Q: What does r²SCAN give for tantalum monocarbide (P6̄2m)?
A: The lowest zone-center optical phonon frequency (negative if imaginary) is 95.37 cm^-1.

Task: estimate the MACE-MPA-0 (machine-learned potential) result for stannic oxide (I4̄).
Answer: lowest zone-center optical phonon frequency (negative if imaginary) 24.61 cm^-1

Task: estimate the PBEsol result for Zn₃TeS₂ (I2₁2₁2₁) (biaxial ε∥ = +2%, (001) plane).
Answer: lowest zone-center optical phonon frequency (negative if imaginary) 47.17 cm^-1

Q: What does r²SCAN give for Al₅N₃P₂ (R3m)?
A: The lowest zone-center optical phonon frequency (negative if imaginary) is 77.30 cm^-1.

Task: estimate the PET-MAD-S 1.6 (machine-learned potential) result for SrRaF₂ (R3̄m).
Answer: lowest zone-center optical phonon frequency (negative if imaginary) 68.36 cm^-1

Task: estimate the r²SCAN result for Ga₂InAlS₄Se₂ (P1) (+2.4% strain along [010], no Poisson relaxation).
Answer: lowest zone-center optical phonon frequency (negative if imaginary) 46.93 cm^-1

Q: What does rev-vdW-DF2 give for rock-salt lead(II) selenide (biaxial ε∥ = +1%, (110) plane)?
A: The lowest zone-center optical phonon frequency (negative if imaginary) is 31.51 cm^-1.

Task: estimate the HSE12s result for IrSrGe₂ (R3̄m).
Answer: lowest zone-center optical phonon frequency (negative if imaginary) -41.00 cm^-1